Crystal  Symmetry  System  Functional  N(E) within ~0.4 eV of E$_F$ [states/eV per atom]  Spin polarisation of the electronic states near the Fermi level [%]  Maximum local spin moment [μB]
Cd$_2$Ti  P6$_3$/mmc  same cell size and shape as TiZn$_2$  LAK  0.441  -15.28  0.968